Simulation summary

Q: What does PBEsol give for a single Ru adatom at an A step (with a square microfacet), with Mg in every third site of its edge, of Ru(0001) (remark: the adatom is metastable, as it's lower once it enters or rearranges the surface; the added element's arrangement is assumed)?
A: The distance to the closest Ru atom at the foot of the step is 2.45 Å, the QTAIM charge at the foot of the step is -0.05 e and the magnitude of the Hirshfeld spin moment at the step's foot is 0.00 Bohr magnetons.